DFT results

beta-Ga2O3 (C2/m), Zn on Ga's site next to interstitial H, charge +1, spin 1/2, on the Ga site with 4 O at a mean 1.84 Å, about C1 symmetry, nucleus: H with 1 O at 1.02 Å, part of the defect, 3.27 Å from the atom with the most spin; HSE06; isotropic ¹H HFCC a$_{iso}$ 0.00 MHz; ¹H dipolar hyperfine coupling T (A∥ = a$_{iso}$ + 2T) 1.74 MHz; Voronoi spin population of the atom 0.000 electrons
HfZrO4 (Pc), Ta on Hf's site next to interstitial H, polar orthorhombic phase, Hf and Zr in alternate (001) planes, charge -1, spin 1/2, about C1 symmetry, nucleus: H with 1 Ta at 1.82 Å, 1 Zr at 2.02 Å and 1 Hf at 2.44 Å, part of the defect, 1.82 Å from the atom with the most spin; PBEsol on HSE06 geometries; isotropic ¹H HFCC a$_{iso}$ -17.5 MHz; ¹H dipolar hyperfine coupling T (A∥ = a$_{iso}$ + 2T) 6.23 MHz; Voronoi spin population of the atom 0.049 electrons